Compound & Space group & System & Theory & Remark & Result \\
\hline
Heusler PbPd2Sc & - & Bi atom occupying a Pb lattice site, 12.5% Bi & r2SCAN & - & mean density of states in a window of roughly ±0.4 eV centred on E_F 0.452 states/eV per atom \\
monoclinic Al5Co2Rh3 & P2/m & - & v2-sregTM & - & mean density of states in a window of roughly ±0.4 eV centred on E_F 0.381 states/eV per atom \\
Hf3ZrO & Pm-3m & - & WC & - & mean density of states in a window of roughly ±0.4 eV centred on E_F 0.777 states/eV per atom \\
trigonal PdPt2F9 & P321 & neutral native Pt interstitial, 36-atom cell & optB88-vdW & doubtful: a missing or small moment may come from starting with too little spin, or none & mean density of states in a window of roughly ±0.4 eV centred on E_F 0.368 states/eV per atom \\
Hf2CSi & P63/mmc & - & HSEsol & - & mean density of states in a window of roughly ±0.4 eV centred on E_F 0.292 states/eV per atom \\
CaLa2Ni4Ga2 & C2/m & Cu substituting for Ni (4-fold site), 1 in 12 & HSE06 & - & mean density of states in a window of roughly ±0.4 eV centred on E_F 0.460 states/eV per atom \\
tetragonal Ru5V4Zr & P4/mmm & - & r²SCAN+rVV10 & - & mean density of states in a window of roughly ±0.4 eV centred on E_F 1.055 states/eV per atom \\
trigonal Ga2Fe6B & P31m & - & HISS & - & mean density of states in a window of roughly ±0.4 eV centred on E_F 0.207 states/eV per atom; near-E_F spin polarization -15.68 %; largest local spin magnetic moment μ_spin 3.047 Bohr magnetons \\
trigonal Sn8InCuAu6 & P-3m1 & Bi atom occupying a Sn lattice site (site 2 of 4), 1 in 24 & LDA & doubtful & mean density of states in a window of roughly ±0.4 eV centred on E_F 0.363 states/eV per atom \\
orthorhombic NbTi2Si6 & C222 & Bi atom occupying a Si lattice site (14-fold site), 1 in 24 & rMS-RPBEl & - & mean density of states in a window of roughly ±0.4 eV centred on E_F 0.309 states/eV per atom \\
tetragonal Ag8Pt & I4/mmm & - & PBEsol & - & mean density of states in a window of roughly ±0.4 eV centred on E_F 0.245 states/eV per atom \\
tetragonal InZnAu4Sr & I-4m2 & neutral In vacancy, 28-atom cell & r²SCAN+D4 & - & mean density of states in a window of roughly ±0.4 eV centred on E_F 0.291 states/eV per atom \\